r2SCAN ΔSCF on r2SCAN+rVV10 geometries predicts that a C atom (in C6H17N2OZr; bonded to 2 H, N and C; one of 2 alike) of the adsorbed product of the step O-Zr(NEtMe)3* + H2O → O-Zr(NEtMe)2(OH)* + HNEtMe (earlier: Zr(NEtMe)4 binds at O-H and loses NEtMe as HNEtMe) on silanol-terminated SiO2 (α-cristobalite, (101) face) with 4.9 single ≡Si–OH sites per nm² (coverage 0.61 per nm²) (remark: its lab check passed, but had no case like this; the product may have lower forms) has a BE(C 1s) relative to E_vac of the surface prior to adsorption (single-line experimental calibration) of 290.64 eV.